Computed values

| formula | space group | method | formation energy [eV per atom] |
|---|---|---|---|
| MgIr₂Sn₂ | No. 164 | HSE06 hybrid DFT | -0.42 |